Within LDA, MoMn3 in Cmcm is found to have a calculated electronic band gap of 0.00 eV.